Simulation summary

Compound	System	Functional	Remark	Highest zone-center phonon frequency [cm-1]
zinc blende SnSi	-4.5% equibiaxial strain in (111), other strain components zero	PBEsol	without LO-TO splitting	376